crystal  symmetry  theory  mean distance from the N site to its 6 nearest neighbours [Å]
monoclinic Nb4SbAsN2  Pc  PBEsol  2.310
TaNbN2  Pc  PBEsol  2.219